Task: estimate the a collision-limit estimate on ωB97M-V//PBE0-D3(BJ) result for the gas-phase reaction Zr(MeCp)(OtBu)3 → Zr(MeCp)(OtBu)2 + OtBu (remark: not checked against measurements).
Answer: maximum possible log10 k∞ at 200 °C, k∞ in s⁻¹ -30.2, maximum possible log10 k∞ at 300 °C, k∞ in s⁻¹ -21.3 and maximum possible log10 k∞ at 400 °C, k∞ in s⁻¹ -15.1